DFT results

WMoOF8 (space group Cm, monoclinic); vdW-DF-C09 (remark: doubtful: the cells may be in different spin or electronic states, so their differences needn't come from the stated change); formation energy per atom -2.60 eV atom⁻¹
Cu3ZnLa2 (space group Pmm2, orthorhombic); HSE06 (remark: doubtful: it includes the strain energy of another functional's geometry); formation energy per atom -0.23 eV atom⁻¹
BiZnBaF (space group P4/nmm, tetragonal); PBEsol; formation energy per atom -1.71 eV atom⁻¹
SnAl3Co4 (space group P4/mmm, tetragonal); LDA; formation energy per atom -0.47 eV atom⁻¹
Hf2Au2CuZnAl2 (space group P-4m2); WC (remark: doubtful: it includes the strain energy of another functional's geometry); formation energy per atom -0.39 eV atom⁻¹
NbTaC2 (space group Pmmn, orthorhombic); PBEsol; formation energy per atom -0.66 eV atom⁻¹
Re2NbTa3 (space group P4/mmm, tetragonal); HSE06; formation energy per atom -0.44 eV atom⁻¹
Pb4Se2TeS (space group Cm); r²SCAN; formation energy per atom -0.63 eV atom⁻¹
IrRbS2 (space group R-3m, rhombohedral); PET-MAD-S 1.6+D3(BJ) (machine-learned potential); formation energy per atom -0.91 eV atom⁻¹
NiLaCa2Sr (space group P4/mmm, tetragonal); vdW-DF; formation energy per atom -0.11 eV atom⁻¹
Mo4S3SeTe4 (space group P3m1); BEEF-vdW; formation energy per atom -0.32 eV atom⁻¹
Zn2Cd2SSe3 (space group Amm2, orthorhombic); r2SCAN+D3(BJ) (remark: doubtful: it includes the strain energy of another functional's geometry); formation energy per atom -0.78 eV atom⁻¹
CdZnOS (space group P4/nmm); HSE06; formation energy per atom -0.85 eV atom⁻¹
TiHf2Se3Te3 (space group P3m1, trigonal); rVV10; formation energy per atom -0.97 eV atom⁻¹
K2Y2SeS3 (space group Cm); PBEsol (remark: doubtful: it relaxed to a cell whose proportions differ from the given one's by over 8%); formation energy per atom -1.86 eV atom⁻¹
Ni6Lu2YCa3 (space group Cmmm, orthorhombic); PBEsol; formation energy per atom -0.21 eV atom⁻¹